Simulation summary

Formula  Space group  Case  Theory  Remark  Electron work function [eV]  experiment
NiAs-type PtSb  -  (101̄0) face, 11.0 Å thick film  WC  -  4.50  -
Ru-Al compound Ru₂Al₃  I4/mmm, #139  (001) face, 7.1 Å thick film  DFT (LDA)  doubtful: the k-mesh, or the interpolation on it, may be too coarse  3.54  -
copper oxide (CuO)  P4₂/mmc, #131  (101) face, 7.6 Å thick film  DFT-PBE  -  5.45  CuO (tenorite, C2/c): work function = 5.3 eV
gallium germanide (Ga₃Ge₂)  R3̄m, #166  (101̄1) face, 10.5 Å thick film  DFT-PBE  -  4.09  -
titanium antimonide (TiSb₂)  I4/mcm, #140  (101) face, 6.5 Å thick film  DFT (LDA)  -  4.70  -
gold lead phosphide (Au₂PbP₂)  Cmcm, #63  (110) face, 12.7 Å thick film  DFT (LDA)  -  4.67  -
Mg-In compound MgIn  P4/mmm, #123  (110) face, 9.1 Å thick film  DFT-PBEsol  -  4.00  -
rhenium boride (Re₂B)  I4/mcm, #140  (101) face, 5.2 Å thick film  DFT (LDA)  -  5.05  -
Co-Cu compound CoCu  P3̄m1, #164  (101̄0) face, 4.3 Å thick film  DFT-PBEsol  -  4.87  -
Rh-Co compound RhCo  P6₃/mmc, #194  (101̄0) face, 6.8 Å thick film  DFT-PBEsol  -  5.00  -
Sb₄Se₃Te₃  -  point defect As(Se) (6-fold site) in a sheet, sublattice concentration 1/6  revTPSS  -  5.18  -
Pt2Mo-type VNi₂  Immm, #71  (010) face, 8.8 Å thick film  DFT-PBEsol  -  4.63  -